Computed values

r2SCAN+rVV10 gives the band of the symmetric Si-C stretch of CH3 bonded to Si (one mode per cell) at the reacting site before the step O-H* + O-SiMe2(NMe2)* → (O)2SiMe2* + HNMe2 (earlier: SiMe2(NMe2)2 binds at O-H and loses NMe2 as HNMe2) on amorphous SiO2 surface model (OH coverage = 4.1 nm⁻²) (cell covering 1.5 square nanometres) (remark: such values missed their lab check in r2SCAN+rVV10; one small patch, and a learned potential made the glass; less sure, as it couples to atoms that were held) a harmonic wavenumber of 718 cm-1.